[rev-vdW-DF2] adsorbed CH₃CH(CH₃)CH₃ on Al/Ru-terminated RuAl(110) (remark: this method missed its lab check on binding energies): harmonic Gibbs free energy of adsorption at 10 Pa and 200 °C = 0.53 eV, harmonic Gibbs free energy of adsorption at 10 Pa and 300 °C = 0.75 eV, harmonic Gibbs free energy of adsorption at 10 Pa and 400 °C = 0.98 eV